Formula  Space group  System  Method  Ground-state partial charge on zirconium from Bader analysis [e]  Defect-induced change in the Bader charge on zirconium [e]
monoclinic zirconium(IV) oxide  -  chlorine-hydrogen pair (Cl_O–H_i), charge +2, on the O site with 3 Zr at 2.05 to 2.16 Å, atom: Zr with 6 O at 2.04 to 2.27 Å and 1 Cl at 2.68 Å, 2.7 Å from the defect  r²SCAN  2.63  -0.03
ordered Hf0.5Zr0.5O2  Pc, #7  substitutional platinum on the hafnium site, polar orthorhombic phase, Hf and Zr in alternate (001) planes, charge -2, atom: Zr with 7 O at 2.04 to 2.33 Å and 1 Pt at 2.86 Å, 2.9 Å from the defect  r²SCAN  2.63  -0.04